DFT results

1T-HfS2 (P-3m1); rev-vdW-DF2; effective mass of electrons 0.56 m_0
La3Zr3Pd8 (R3); PBEsol; DOS within ~0.4 eV of EF 0.693 states/eV per atom